Calculated properties

Calculations on interstitial H diffusion in tetragonal intermetallic TiAl3 in I4/mmm, no. 139 with r2SCAN+rVV10 on rescaled r2SCAN geometries (remark: not checked against measurements) yield an energy barrier to diffusion parallel to the (001) plane uncorrected for zero-point vibrations of 0.46 eV and a migration energy E_m within the (001) plane including r2SCAN ZPE of 0.47 eV.